Calculated properties

With G0W0@ωB97X-D3(BJ)//ωB97X-D3(BJ), we obtain for gaseous PtCp2 (name: bis(cyclopentadienyl)platinum) (remark: not checked against measurements) a binding energy of occupied level 7 (counted from the highest, with levels of like energy grouped) of 10.8 eV, a binding energy of occupied level 8 (counted from the highest, with levels of like energy grouped) of 12.5 eV, a binding energy of occupied level 9 (counted from the highest, with levels of like energy grouped) of 12.9 eV, a binding energy of occupied level 10 (counted from the highest, with levels of like energy grouped) of 13.2 eV, a binding energy of occupied level 11 (counted from the highest, with levels of like energy grouped) of 13.5 eV and a binding energy of occupied level 12 (counted from the highest, with levels of like energy grouped) of 13.5 eV.

With G0W0@ωB97X-D3(BJ)//ωB97X-D3(BJ), we obtain for gaseous BCl3(PMe3) (name: trichloro(trimethylphosphine)boron) a binding energy of occupied level 7 (counted from the highest, with levels of like energy grouped) of 13.8 eV, a binding energy of occupied level 8 (counted from the highest, with levels of like energy grouped) of 14.8 eV, a binding energy of occupied level 9 (counted from the highest, with levels of like energy grouped) of 15.4 eV, a binding energy of occupied level 10 (counted from the highest, with levels of like energy grouped) of 15.9 eV, a binding energy of occupied level 11 (counted from the highest, with levels of like energy grouped) of 16.1 eV and a binding energy of occupied level 12 (counted from the highest, with levels of like energy grouped) of 16.8 eV.

Calculations on gaseous Cu(nacnac)(CNMe) (name: (N,N'-dimethyl-2,4-pentanediiminato)(methyl isocyanide)copper) with G0W0@ωB97X-D3(BJ)//ωB97X-D3(BJ) (remark: not checked against measurements) yield a binding energy of occupied level 7 (counted from the highest, with levels of like energy grouped) of 9.5 eV, a binding energy of occupied level 8 (counted from the highest, with levels of like energy grouped) of 10.0 eV, a binding energy of occupied level 9 (counted from the highest, with levels of like energy grouped) of 10.5 eV, a binding energy of occupied level 10 (counted from the highest, with levels of like energy grouped) of 10.8 eV, a binding energy of occupied level 11 (counted from the highest, with levels of like energy grouped) of 12.1 eV and a binding energy of occupied level 12 (counted from the highest, with levels of like energy grouped) of 12.1 eV.

Calculations on gaseous NiBr(NH2) (name: amidobromonickel) with G0W0@ωB97X-D3(BJ)//ωB97X-D3(BJ) (remark: not checked against measurements) yield a binding energy of occupied level 7 (counted from the highest, with levels of like energy grouped) of 11.3 eV, a binding energy of occupied level 8 (counted from the highest, with levels of like energy grouped) of 11.4 eV, a binding energy of occupied level 9 (counted from the highest, with levels of like energy grouped) of 11.6 eV, a binding energy of occupied level 10 (counted from the highest, with levels of like energy grouped) of 12.1 eV, a binding energy of occupied level 11 (counted from the highest, with levels of like energy grouped) of 12.4 eV and a binding energy of occupied level 12 (counted from the highest, with levels of like energy grouped) of 13.0 eV.

With G0W0@ωB97X-D3(BJ)//ωB97X-D3(BJ), we obtain for gaseous GeClI (name: chloroiodogermylene) (remark: not checked against measurements) a binding energy of occupied level 7 (counted from the highest, with levels of like energy grouped) of 21.3 eV and a binding energy of occupied level 8 (counted from the highest, with levels of like energy grouped) of 25.1 eV.

With G0W0@ωB97X-D3(BJ)//ωB97X-D3(BJ), we obtain for gaseous SeBr3 (name: selenium tribromide) (remark: not checked against measurements) a binding energy of occupied level 7 (counted from the highest, with levels of like energy grouped) of 11.9 eV, a binding energy of occupied level 8 (counted from the highest, with levels of like energy grouped) of 12.9 eV, a binding energy of occupied level 9 (counted from the highest, with levels of like energy grouped) of 13.5 eV, a binding energy of occupied level 10 (counted from the highest, with levels of like energy grouped) of 14.2 eV, a binding energy of occupied level 11 (counted from the highest, with levels of like energy grouped) of 14.5 eV and a binding energy of occupied level 12 (counted from the highest, with levels of like energy grouped) of 21.3 eV.

With G0W0@ωB97X-D3(BJ)//ωB97X-D3(BJ), we obtain for gaseous Fe(CO)3(PH3) (name: tricarbonyl(phosphine)iron) (remark: not checked against measurements; a ground state's spin is unsure) a binding energy of occupied level 7 (counted from the highest, with levels of like energy grouped) of 12.2 eV, a binding energy of occupied level 8 (counted from the highest, with levels of like energy grouped) of 14.0 eV, a binding energy of occupied level 9 (counted from the highest, with levels of like energy grouped) of 14.3 eV, a binding energy of occupied level 10 (counted from the highest, with levels of like energy grouped) of 14.8 eV, a binding energy of occupied level 11 (counted from the highest, with levels of like energy grouped) of 14.8 eV and a binding energy of occupied level 12 (counted from the highest, with levels of like energy grouped) of 15.2 eV.

Calculations on gaseous Fe(allyl)2 (name: bis(allyl)iron) with G0W0@ωB97X-D3(BJ)//ωB97X-D3(BJ) (remark: not checked against measurements) yield a binding energy of occupied level 7 (counted from the highest, with levels of like energy grouped) of 9.0 eV, a binding energy of occupied level 8 (counted from the highest, with levels of like energy grouped) of 9.4 eV, a binding energy of occupied level 9 (counted from the highest, with levels of like energy grouped) of 9.4 eV, a binding energy of occupied level 10 (counted from the highest, with levels of like energy grouped) of 10.6 eV, a binding energy of occupied level 11 (counted from the highest, with levels of like energy grouped) of 10.7 eV and a binding energy of occupied level 12 (counted from the highest, with levels of like energy grouped) of 12.0 eV.

Calculations on gaseous NbF4(NHMe) (name: tetrafluoro(methylamido)niobium) with G0W0@ωB97X-D3(BJ)//ωB97X-D3(BJ) (remark: not checked against measurements) yield a binding energy of occupied level 7 (counted from the highest, with levels of like energy grouped) of 15.6 eV, a binding energy of occupied level 8 (counted from the highest, with levels of like energy grouped) of 15.7 eV, a binding energy of occupied level 9 (counted from the highest, with levels of like energy grouped) of 16.0 eV, a binding energy of occupied level 10 (counted from the highest, with levels of like energy grouped) of 16.6 eV, a binding energy of occupied level 11 (counted from the highest, with levels of like energy grouped) of 17.3 eV and a binding energy of occupied level 12 (counted from the highest, with levels of like energy grouped) of 17.6 eV.

Calculations on gaseous Ni(CO)(PMe3) (name: carbonyl(trimethylphosphine)nickel) with G0W0@ωB97X-D3(BJ)//ωB97X-D3(BJ) (remark: not checked against measurements) yield a binding energy of occupied level 7 (counted from the highest, with levels of like energy grouped) of 14.2 eV, a binding energy of occupied level 8 (counted from the highest, with levels of like energy grouped) of 14.6 eV, a binding energy of occupied level 9 (counted from the highest, with levels of like energy grouped) of 14.7 eV, a binding energy of occupied level 10 (counted from the highest, with levels of like energy grouped) of 15.4 eV, a binding energy of occupied level 11 (counted from the highest, with levels of like energy grouped) of 15.8 eV and a binding energy of occupied level 12 (counted from the highest, with levels of like energy grouped) of 17.9 eV.

Calculations on gaseous NbF5(C2H4) (name: (ethylene)pentafluoroniobium) with G0W0@ωB97X-D3(BJ)//ωB97X-D3(BJ) (remark: not checked against measurements) yield a binding energy of occupied level 7 (counted from the highest, with levels of like energy grouped) of 16.1 eV, a binding energy of occupied level 8 (counted from the highest, with levels of like energy grouped) of 16.6 eV, a binding energy of occupied level 9 (counted from the highest, with levels of like energy grouped) of 17.0 eV, a binding energy of occupied level 10 (counted from the highest, with levels of like energy grouped) of 17.1 eV, a binding energy of occupied level 11 (counted from the highest, with levels of like energy grouped) of 17.6 eV and a binding energy of occupied level 12 (counted from the highest, with levels of like energy grouped) of 17.7 eV.

Calculations on gaseous Zn(allyl) (name: (allyl)zinc) with G0W0@ωB97X-D3(BJ)//ωB97X-D3(BJ) (remark: not checked against measurements) yield a binding energy of occupied level 7 (counted from the highest, with levels of like energy grouped) of 13.2 eV, a binding energy of occupied level 8 (counted from the highest, with levels of like energy grouped) of 14.5 eV, a binding energy of occupied level 9 (counted from the highest, with levels of like energy grouped) of 15.8 eV, a binding energy of occupied level 10 (counted from the highest, with levels of like energy grouped) of 16.6 eV, a binding energy of occupied level 11 (counted from the highest, with levels of like energy grouped) of 16.6 eV and a binding energy of occupied level 12 (counted from the highest, with levels of like energy grouped) of 16.7 eV.

Calculations on gaseous BCl(NH3) (name: amminechloroboron) with G0W0@ωB97X-D3(BJ)//ωB97X-D3(BJ) (remark: not checked against measurements) yield a binding energy of occupied level 7 (counted from the highest, with levels of like energy grouped) of 25.0 eV and a binding energy of occupied level 8 (counted from the highest, with levels of like energy grouped) of 30.6 eV.

Calculations on gaseous SO2 (name: sulfur dioxide) with G0W0@ωB97X-D3(BJ)//ωB97X-D3(BJ) (remark: not checked against measurements) yield a binding energy of occupied level 7 (counted from the highest, with levels of like energy grouped) of 20.9 eV, a binding energy of occupied level 8 (counted from the highest, with levels of like energy grouped) of 32.4 eV and a binding energy of occupied level 9 (counted from the highest, with levels of like energy grouped) of 35.1 eV.

With G0W0@ωB97X-D3(BJ)//ωB97X-D3(BJ), we obtain for gaseous CF2BrI (name: bromodifluoroiodomethane) a binding energy of occupied level 7 (counted from the highest, with levels of like energy grouped) of 16.6 eV, a binding energy of occupied level 8 (counted from the highest, with levels of like energy grouped) of 18.6 eV and a binding energy of occupied level 9 (counted from the highest, with levels of like energy grouped) of 20.0 eV.